Simulation summary

Compound, Symmetry, System, Functional, Remark, ⁷³Ge Fermi contact hyperfine interaction [MHz], ⁷³Ge dipolar hyperfine constant T (A∥ = a_iso + 2T) [MHz]
Ge, -, "substitutional indium paired with substitutional sulfur (InGe–SGe), at the measured lattice, charge 0, spin 1/2, about C3v symmetry, nucleus: Ge with 4 Ge at 2.45 to 2.46 Å, 2.45 Å from the atom with the most spin, mean of 6 alike", r²SCAN on HSE06 geometries, the cell is far too small for this state; sensitive to the k-mesh; the isotropic part lacks core polarization, -7.40, -0.46
zinc-blende SiGe, F-43m, "interstitial F next to interstitial O, an ordered alloy, charge 0, spin 1/2, about Cs symmetry, nucleus: Ge with 4 Si at 2.40 Å, 3.83 Å from the atom with the most spin", hybrid DFT (HSE06), this charge is never the stable one; sensitive to the k-mesh; the isotropic part lacks core polarization, -13.8, -2.76
α-quartz GeO2, P3121, "fluorine dopant on an oxygen site paired with a germanium-site vacancy (FO–VGe), charge 0, spin 1/2, about C1 symmetry, nucleus: Ge with 4 O at 1.74 to 1.77 Å, 1.77 Å from the atom with the most spin", hybrid DFT (HSE06), the isotropic part lacks core polarization, 25.8, -0.61